Computed values

Task: estimate the PET-OMat-S (machine-learned potential) result for NbTi₂Hf₂N₅ (Cm).
Answer: mean atomic volume 11 A^3/atom